trigonal Te [P3121] by PBE => unit cell dimension a 4.516 Å, unit-cell edge length c 5.952 Å, density ρ 6.045 g cm⁻³, mean nearest-neighbour distance 2.891 Å, minimum first-shell coordination distance d_min of Te 2.891 Å, maximum first-shell Te–neighbour separation r_max 2.891 Å; vs experimental value: a = 4.46 Å (trigonal), density = 6.2 g/cm³ (A8, 293 K)
CHfNTi [R3m, rhombohedral], +1.5% uniaxial strain parallel to [0001] by PBEsol => unit cell dimension a 3.116 Å, unit-cell edge length c 15.48 Å, density ρ 9.663 g cm⁻³, mean nearest-neighbour distance 2.192 Å, minimum first-shell coordination distance d_min of Hf 2.248 Å, maximum first-shell Hf–neighbour separation r_max 2.249 Å